Calculated properties

According to rev-vdW-DF2, the reaction W(cyclo[CCHCHCHCHCH])* → W* + cyclo[CCHCHCHCHCH]* on Si-terminated tetragonal WSi2(112) precovered with 14.5 Si per nm² (slab area 1.24 × 10⁻¹⁴ cm² per cell) (remark: this method missed its lab check on clean surfaces' barriers; an adsorbed state may be short-lived; the surface itself rearranges; the layer rearranges into a lower form than its reference; the search may have missed a lower arrangement of the layer) has a reverse activation energy relative to the separately adsorbed products of 0.98 eV.
According to rev-vdW-DF2, the splitting of surface-bound AlH(CH<sub>3</sub>)<sub>2</sub> into surface-bound Al(CH<sub>3</sub>)<sub>2</sub> and H on the Al/Co-terminated (110) face of CoAl already carrying 14.3 adsorbed aluminum atoms per square nanometer (slab area 0.91 × 10⁻¹⁴ cm² per cell) (remark: this method missed its lab check on clean surfaces' barriers; an adsorbed state may be short-lived) has a reverse activation energy relative to the separately adsorbed products of 0.04 eV.
At the r²SCAN+rVV10//rev-vdW-DF2 level, the reaction CoCl2* + Si* → CoCl* + SiCl* on Co/Si-terminated CoSi(100) precovered with 13.7 Si per nm² (slab area 1.17 × 10⁻¹⁴ cm² per cell) (remark: the same calculation in rev-vdW-DF2 missed its lab check on clean surfaces' barriers; the surface itself rearranges; the layer rearranges into a higher form than its reference, and a lower one may exist; the barrier may be too high, as the path starts above the reactants' lowest state; a lower path, on which other bonds change too, may exist; the path may rise further; the barrier may be too low, as DFT didn't follow the whole path; only an estimate, as no saddle converged; the slab's lower magnetic state isn't used) shows a reverse activation energy relative to the separately adsorbed products of 2.46 eV.
According to rev-vdW-DF2, the reaction SiH2I2* → SiHI2* + H* on Ru/Si-terminated CsCl-type RuSi(110) precovered with 3.1 PF3 per nm² (0.97 nm² cell) (remark: this method missed its lab check on clean surfaces' barriers) has a reverse activation energy relative to the separately adsorbed products of 0.95 eV and a transition-state energy referenced to the vapor-phase reactant of -0.80 eV.
At the RPBE//rev-vdW-DF2 level, Al(CH<sub>3</sub>)<sub>3</sub>* → Al(CH<sub>3</sub>)<sub>2</sub>* + CH<sub>3</sub>* over NiAl(110) terminated by Al and Ni, cyclopentadienyl precoverage 3.7 nm⁻² (slab area 1.64 × 10⁻¹⁴ cm² per cell) (remark: an adsorbed state may be short-lived; the barrier may be too high, as the path starts above the reactants' lowest state; the saddle has no imaginary mode on a rigid slab; the saddle is mainly another motion than the bond's breaking) shows a reverse activation energy relative to the separately adsorbed products of 0.85 eV.
According to RPBE//rev-vdW-DF2, the reaction Al(CH3)3* → Al(CH3)2* + CH3* on Al-terminated RuAl(100) precovered with 1.9 dmbd per nm² (1.61 nm² cell, dmbd: 2,3-dimethylbutadiene) (remark: the program warned about an electronic state) has a reverse activation energy relative to the separately adsorbed products of 1.06 eV.
According to optB88-vdW//rev-vdW-DF2, the reaction Si3H8* → SiH3SiH2* + SiH3* on Si-terminated CoSi2(111) precovered with 2.7 Me-amd per nm² (1.49 nm² cell, Me-amd: N,N'-dimethylacetamidinate) (remark: the same calculation in rev-vdW-DF2 missed its lab check on clean surfaces' barriers; the layer rearranges into a higher form than its reference, and a lower one may exist; the layer has a lower arrangement that the search missed; the barrier may be too high, as the path starts above the reactants' lowest state) has a reverse activation energy relative to the separately adsorbed products of 2.62 eV.
According to rev-vdW-DF2, the reaction Si<sub>3</sub>H<sub>8</sub>* → SiH<sub>3</sub>SiH<sub>2</sub>* + SiH<sub>3</sub>* on Si-terminated TaSi<sub>2</sub>(10-12) precovered with 3.9 N(CH<sub>3</sub>)<sub>2</sub> per nm² (slab area 1.53 × 10⁻¹⁴ cm² per cell) (remark: this method missed its lab check on clean surfaces' barriers; the surface itself rearranges; an adsorbed state may be short-lived; the layer rearranges into a higher form than its reference, and a lower one may exist; only an estimate, as no saddle converged) has a reverse activation energy relative to the separately adsorbed products of 2.06 eV.
At the RPBE//rev-vdW-DF2 level, the decomposition of SiH<sub>2</sub>Cl<sub>2</sub>* to SiHCl<sub>2</sub>* + H* over silicon-terminated Mo<sub>3</sub>Si(110) with preadsorbed iodine (5.9 atoms/nm²) (slab area 1.35 × 10⁻¹⁴ cm² per cell) (remark: an adsorbed state may be short-lived) shows a reverse activation energy relative to the separately adsorbed products of 0.02 eV.
At the r²SCAN+rVV10//rev-vdW-DF2 level, the reaction Al(CH3)3* → Al(CH3)2* + CH3* on Al-terminated γ-TiAl(110) precovered with 8.8 Cl per nm² (slab area 1.37 × 10⁻¹⁴ cm² per cell) (remark: the same calculation in rev-vdW-DF2 missed its lab check on clean surfaces' barriers; the surface itself rearranges; the layer rearranges into a lower form than its reference; the layer has a lower arrangement that the search missed; counts from the reactant's rearranged layer; the search may have missed a lower arrangement of the layer; may include a further rebuilding of the surface; the layer is metastable; the slab's lower magnetic state isn't used) shows a reverse activation energy relative to the separately adsorbed products of 1.22 eV.
At the rev-vdW-DF2 level, N<sub>2</sub>H<sub>4</sub>(a) → NH<sub>2</sub>NH(a) + H(a) on the Ir(111) surface with a preadsorbed chlorine density of 7.8 atoms/nm² (slab area 1.03 × 10⁻¹⁴ cm² per cell) (remark: this method missed its lab check on clean surfaces' barriers; the barrier may be too high, as the path starts above the reactants' lowest state; the layer rearranges into a higher form than its reference, and a lower one may exist; the search may have missed a lower arrangement of the layer) shows a reverse activation energy relative to the separately adsorbed products of 0.86 eV and a change in transition-state energy from the clean surface, with both energies relative to the gas of 0.50 eV.
According to rev-vdW-DF2, H<sub>2</sub>O<sub>2</sub>(a) → OOH(a) + H(a) on the Rh(111) surface with a preadsorbed oxygen density of 11.9 atoms/nm² (slab area 1.01 × 10⁻¹⁴ cm² per cell) (remark: this method missed its lab check on clean surfaces' barriers; the layer rearranges into a higher form than its reference, and a lower one may exist; an adsorbed state may be short-lived) has a reverse activation energy relative to the separately adsorbed products of 0.08 eV.
According to r²SCAN+rVV10//rev-vdW-DF2, the SiH<sub>4</sub>* + Cl* → SiH<sub>3</sub>* + HCl* step on Si-terminated NiSi<sub>2</sub>(111) bearing a Cl precoverage of 9.5 atoms per nm² (slab area 1.15 × 10⁻¹⁴ cm² per cell) (remark: the same calculation in rev-vdW-DF2 missed its lab check on clean surfaces' barriers; the surface itself rearranges; the layer rearranges into a higher form than its reference, and a lower one may exist; the barrier may be too high, as the path starts above the reactants' lowest state) has a reverse activation energy relative to the separately adsorbed products of 2.41 eV.
At the rev-vdW-DF2 level, the step HCOOH* → HCO* + OH* on the (10-15) surface of ruthenium precovered with 1.8 (EtCp) per nm² (slab area 1.69 × 10⁻¹⁴ cm² per cell) (remark: this method missed its lab check on clean surfaces' barriers) shows a reverse activation energy relative to the separately adsorbed products of 1.28 eV.
According to r²SCAN+rVV10//rev-vdW-DF2, the reaction TaCl* → Ta* + Cl* on Al-terminated Al<sub>3</sub>Ta(110) precovered with 17.2 Al per nm² (slab area 1.4 × 10⁻¹⁴ cm² per cell) (remark: the same calculation in rev-vdW-DF2 missed its lab check on clean surfaces' barriers; the surface itself rearranges; an adsorbed state may be short-lived; a lower path, on which other bonds change too, may exist; the top lies below the separated reactants or products) has a reverse activation energy relative to the separately adsorbed products of -0.05 eV.
At the rev-vdW-DF2 level, the Si<sub>2</sub>H<sub>6</sub>* → SiH<sub>3</sub>SiH<sub>2</sub>* + H* step on Ni/Si-terminated NiSi(111) carrying 1.9 preadsorbed N,N'-dimethylacetamidinate (Me-amd) ligands per nm² (1.54 nm² cell, Me-amd: N,N'-dimethylacetamidinate) (remark: this method missed its lab check on clean surfaces' barriers; the layer rearranges into a higher form than its reference, and a lower one may exist; the search may have missed a lower arrangement of the layer; getting through the layer probably has a higher barrier) shows a reverse activation energy relative to the separately adsorbed products of 1.32 eV and a transition-state energy referenced to the vapor-phase reactant of -0.26 eV.
At the optB88-vdW//rev-vdW-DF2 level, H elimination from adsorbed CH<sub>4</sub> to adsorbed CH<sub>3</sub> on Si-terminated NbSi<sub>2</sub>(10-12) already carrying 7.8 CH<sub>3</sub>/nm² (slab area 1.53 × 10⁻¹⁴ cm² per cell) (remark: the same calculation in rev-vdW-DF2 missed its lab check on clean surfaces' barriers; the surface itself rearranges; the layer rearranges into a higher form than its reference, and a lower one may exist; may include a further rebuilding of the surface) shows a reverse activation energy relative to the separately adsorbed products of 0.85 eV.
At the rev-vdW-DF2 level, the reaction N2O* → N2* + O* on Mo(110) precovered with 2.7 CH2CHCH2 per nm² (1.12 nm² cell) (remark: this method missed its lab check on clean surfaces' barriers) shows a reverse activation energy relative to the separately adsorbed products of 3.05 eV and a transition-state energy referenced to the vapor-phase reactant of -3.17 eV.
At the rev-vdW-DF2 level, the reaction Si2H6* → SiH3SiH2* + H* on Si-terminated IrSi(011) (axes b < a < c) precovered with 2.5 CH2CHCH2 per nm² (1.57 nm² cell) (remark: this method missed its lab check on clean surfaces' barriers; the saddle has no imaginary mode on a rigid slab; the saddle is mainly another motion than the bond's breaking) shows a reverse activation energy relative to the separately adsorbed products of 2.18 eV and a transition-state energy referenced to the vapor-phase reactant of -0.16 eV.
At the r²SCAN+rVV10//rev-vdW-DF2 level, the reaction Si3H8* → SiH3SiH2* + SiH3* on Si-terminated PtSi(011) (axes b < a < c) precovered with 6.3 Cl per nm² (slab area 1.58 × 10⁻¹⁴ cm² per cell) (remark: the same calculation in rev-vdW-DF2 missed its lab check on clean surfaces' barriers; the surface itself rearranges) shows a reverse activation energy relative to the separately adsorbed products of 2.11 eV.
At the RPBE//rev-vdW-DF2 level, Si<sub>3</sub>H<sub>8</sub>(ads) → SiH<sub>3</sub>SiHSiH<sub>3</sub>(ads) + H(ads) on Si-terminated tetragonal MoSi<sub>2</sub>(112), (CH<sub>3</sub>)<sub>3</sub>CN-precovered at 2.4 nm⁻² (slab area 1.65 × 10⁻¹⁴ cm² per cell) (remark: the layer rearranges into a higher form than its reference, and a lower one may exist; the barrier may be too low, as DFT didn't follow the whole path) shows a reverse activation energy relative to the separately adsorbed products of 1.14 eV.
According to RPBE//rev-vdW-DF2, the elementary step SiH<sub>3</sub>CH<sub>3</sub>* → CH<sub>3</sub>* + SiH<sub>3</sub>* on the Si-terminated C54-TiSi<sub>2</sub>(111) slab bearing 5.9 I per nm² (slab area 1.36 × 10⁻¹⁴ cm² per cell) (remark: the surface itself rearranges; the layer has a lower arrangement that the search missed; DFT didn't follow the whole path) has a reverse activation energy relative to the separately adsorbed products of 1.56 eV.
According to RPBE//rev-vdW-DF2, the reaction SiH<sub>2</sub>I<sub>2</sub>* → SiH<sub>2</sub>I* + I* on Ni-terminated δ-Ni<sub>2</sub>Si(100) (axes b < a < c) precovered with 2.9 PF<sub>3</sub> per nm² (slab area 1.05 × 10⁻¹⁴ cm² per cell) (remark: the layer rearranges into a higher form than its reference, and a lower one may exist) has a reverse activation energy relative to the separately adsorbed products of 1.20 eV, a transition-state energy referenced to the vapor-phase reactant of -0.12 eV and a change in transition-state energy from the clean surface, with both energies relative to the gas of 0.97 eV.
According to optB88-vdW//rev-vdW-DF2, the reaction Si3H8* → SiH3SiH2SiH2* + H* on Si-terminated MnP-type RhSi(011) (axes b < a < c) precovered with 4.4 CH2CHCH2 per nm² (slab area 1.58 × 10⁻¹⁴ cm² per cell) (remark: the same calculation in rev-vdW-DF2 missed its lab check on clean surfaces' barriers; a bond is so stretched that an adsorbate may be little more than its pieces; the layer rearranges into a higher form than its reference, and a lower one may exist) has a reverse activation energy relative to the separately adsorbed products of 2.59 eV.